First-principles data

Ge4Se3S (space group P-1), aluminum replacing germanium, ordered alloy, 2i site coordinated by 1 S and 2 Se, mean distance 2.53 Å by r²SCAN+rVV10 with HSE06 band edges (remark: a charge may not be stable; this method missed its lab check on levels) -> zero-phonon line for hole capture in charge state -1 0.79 eV, Franck-Condon shift d_FC for capture of a hole by a center of charge -1 0.34 eV, mean phonon energy E_ph for capture of a hole by the -1 charge state 18 meV, lower limit of the Huang-Rhys parameter for hole capture at q = -1 18.8, classical hole capture barrier (q = -1) 0.15 eV, emission linewidth at room temperature for hole capture by the -1 charge state 0.32 eV
alpha-GaN, molybdenum at an interstitial site by DD-RSH-CAM (remark: a lower state may be missing; this method missed its lab check on levels) -> zero-phonon line for hole capture in charge state +2 2.00 eV, Franck-Condon shift d_FC for capture of a hole by a center of charge +2 0.75 eV, mean phonon energy E_ph for capture of a hole by the +2 charge state 63 meV, lower limit of the Huang-Rhys parameter for hole capture at q = +2 11.9, classical hole capture barrier (q = +2) 0.52 eV, emission peak energy for radiative hole capture in charge state +2 1.25 eV